Computed values

Calculations on rubidium bisulfide (RbHS) (P2_1/m) (biaxial ε∥ = +0.75%, (010) plane) with r2SCAN+D3(BJ)-ATM yield an E_strain of 0.196 meV/atom and a ⟨σ∥⟩ (tension positive) of 0.164 GPa.